Computed values

Compound  Space group  Method  Result
C₅H₉LiO₂  P2₁/c  r²SCAN+rVV10  theoretical layer band gap 5.72 eV
Ca₃Sb₂Te₂S₄  R3̄m  HSE06  theoretical layer band gap 1.96 eV
BiGaS3  Ama2  HSE06  theoretical layer band gap 2.65 eV
CrSe₂  R3m  r²SCAN+rVV10  theoretical layer band gap 0.53 eV; theoretical layer least direct gap 0.63 eV